DFT results

At the DFT-PBE level, tetragonal O2 Sc2 Se1 (I4̄m2) shows a hole effective mass (harmonic mean over directions) of 1.410 m_e, a modulus of rigidity (Hill average) of 29.91 GPa, an aggregate Young's modulus Y (VRH) of 82.55 GPa, an elastic stiffness constant C11 of 153.7 GPa and an elastic stiffness constant C12 of 126.9 GPa.
At the DFT-PBEsol level, trigonal ordered ZnS₀.₆₂₅Se₀.₃₇₅ (P3m1) shows a hole effective mass (harmonic mean over directions) of 0.391 m_e.
At the AM05 level, InGaZnO4 (R3m) (+2% uniaxial strain along [11-20]) (remark: doubtful) shows a hole effective mass (harmonic mean over directions) of 1.033 m_e.
According to DFT-PBEsol, Hf2TiSnO8 (Immm) (+1.5% uniaxial strain along [010], other dimensions held) has a hole effective mass (harmonic mean over directions) of 1.900 m_e, an E_strain of 3.109 meV atom⁻¹ and a uniaxial stress (tension positive) of 5.958 GPa.
At the DFT-PBE level, orthorhombic ordered Cd₀.₅Zn₀.₅S₀.₅Se₀.₅ (Pmm2) (biaxial ε∥ = +1.6%, (001) plane) shows a hole effective mass (harmonic mean over directions) of 0.243 m_e, an E_strain of 2.069 meV atom⁻¹ and a half-trace of the in-plane stress tensor (compression negative) of 0.908 GPa.
At the DFT-PBEsol level, monoclinic zinc metastannate (C2/m) (remark: doubtful) shows a hole effective mass (harmonic mean over directions) of 1.614 m_e.
At the DFT-PBEsol level, monoclinic Mg6 O7 Zn1 (C2/m) (biaxial ε∥ = -0.5%, (100) plane) shows a hole effective mass (harmonic mean over directions) of 1.316 m_e, an E_strain of 0.658 meV atom⁻¹ and a half-trace of the in-plane stress tensor (compression negative) of -1.940 GPa.
According to DFT-PBE, KLaTi2O6 (Pmm2) (remark: doubtful) has a hole effective mass (harmonic mean over directions) of 1.323 m_e.
At the DFT (LDA) level, wurtzite gallium(III) phosphide shows a hole effective mass (harmonic mean over directions) of 0.249 m_e, a modulus of rigidity (Hill average) of 52.23 GPa, an aggregate Young's modulus Y (VRH) of 131.8 GPa, an elastic stiffness constant C11 of 168.7 GPa and an elastic stiffness constant C12 of 61.36 GPa. Measurements on GaP (F-43m) find a shear modulus of 56 GPa (polycrystal, 298 K) and a Young's modulus of 140 GPa. Measurements on GaP (sphalerite, F-43m) find a hole mass of 0.67 m_e.
At the DFT-PBE level, cubic Ba1 O6 Pb1 Sr1 Zr1 (F4̄3m) (remark: doubtful) shows a hole effective mass (harmonic mean over directions) of 1.262 m_e.
At the DFT-r2SCAN level, tetragonal As1 B3 P2 (I4̄m2) ([100] axis strained by +1%, remaining dimensions unchanged) shows a hole effective mass (harmonic mean over directions) of 0.255 m_e, an E_strain of 1.401 meV atom⁻¹ and a uniaxial stress (tension positive) of 3.784 GPa.
According to PBE+D3(BJ), As2S3 (P-1) (-1.5% uniaxial strain along [100]) has a hole effective mass (harmonic mean over directions) of 1.288 m_e, an E_strain of 0.462 meV atom⁻¹ and a uniaxial stress (tension positive) of -0.418 GPa.
According to DFT-r2SCAN, monoclinic Ga1 O3 Sc1 (Cm) (biaxial ε∥ = -1.6%, (010) plane) (remark: doubtful) has a hole effective mass (harmonic mean over directions) of 1.947 m_e.
According to DFT-PBE, trigonal Al1 As5 Ga5 P1 (P3m1) has a hole effective mass (harmonic mean over directions) of 0.106 m_e, a modulus of rigidity (Hill average) of 41.49 GPa, an aggregate Young's modulus Y (VRH) of 102.5 GPa, an elastic stiffness constant C11 of 125.4 GPa and an elastic stiffness constant C12 of 40.54 GPa.
According to DFT-r2SCAN, Sn3SiO8 (P2/m) has a hole effective mass (harmonic mean over directions) of 1.620 m_e.
At the DFT-r2SCAN level, YScGaN3 (P3m1) shows a hole effective mass (harmonic mean over directions) of 0.680 m_e.